Simulation summary

## NaIO2F2 [Cmcm]
PBE results
theoretical density: 3.64 g/cm³
energy above the lowest-energy combination of other phases: -80 meV atom⁻¹
cohesive energy per atom: 3.24 eV atom⁻¹